Computed values

- BeZn2S2Se in P3m1: PET-OMat-S (machine-learned potential) (remark: without LO-TO splitting) ω_max(Γ) 569 cm^-1